Computed values

- amorphous In-Ga-Zn-O (In:Ga:Zn = 1:3:2), In atom (with a share of the trapped electrons; neighbours O at 2.23, 2.24, 2.25, 2.25 and 2.46 Å; nearest metal Ga at 2.57 Å; 3.62 Å from the defect) at interstitial H (charge -1; as a hydroxyl; nearest metals Ga at 2.3 Å, Zn at 2.4 Å, Zn at 2.7 Å, In at 2.8 Å and Ga at 2.8 Å): r2SCAN (remark: such values missed their lab check, which had only other elements; a learned potential made the glass; metals trap two of the electrons, and in HSE06 such forms are almost never as stable as charge +1; includes a lasting rearrangement of the glass) C_Q(¹¹⁵In) -337 MHz, EFG asymmetry parameter η 0.81
- amorphous In-Ga-Zn-O (In:Ga:Zn = 2:3:1), Ga atom (bonded to 5 O; 3.93 Å from the defect) (the higher in coupling of 2 such) at an O vacancy holding one H (charge +1; as H on metal; the missing O was bonded to 2 Ga and 1 Zn; nearest metals Ga at 1.7 Å, Ga at 1.7 Å, Zn at 2.6 Å, Ga at 3.5 Å and Zn at 3.5 Å): HSE06 on r2SCAN geometries (remark: such values missed their lab check; a learned potential made the glass; includes a lasting rearrangement of the glass) ⁷¹Ga quadrupolar coupling constant C_Q -7.8 MHz